First-principles data

r²SCAN+rVV10 gives the band of the C-C stretch of CH bonded to two C and Hf (the lower in wavenumber of 2 such; 2 modes per cell) at the reacting site after the step O-Hf(C5H5)2Cl* + H2O → O-Hf(C5H5)2(OH)* + HCl (earlier: HfCp2Cl2 binds at O-H and loses Cl as HCl) on (101) surface of α-cristobalite SiO2 with 4.9 Q³ silanols/nm² (supercell cross-section 1.6 nm²) (remark: such values missed their lab check in r2SCAN+rVV10; the product may have lower forms) a harmonic freq. (intensity-weighted avg.) of 1153 cm^-1 and a harmonic vibrational frequency upon H-to-D isotopic substitution of 1094 cm^-1. r2SCAN gives a Si–vacancy defect pair (Si_Hf–V_Hf) in baddeleyite-type hafnium dioxide (charge -3, C1 symmetry, local vibrational mode: the 2nd highest of 3, mainly a stretch of O-Si) (remark: its lab check passed, but had no case like this) a harmonic wavenumber of 1018 cm^-1, a harmonic vibrational frequency with silicon-30 substituted for the defect's silicon-28 atom of 1011 cm^-1 and a harmonic frequency ω with an O atom 1.59 Å away from the defect's Si labeled as ¹⁸O instead of ¹⁶O of 983 cm^-1.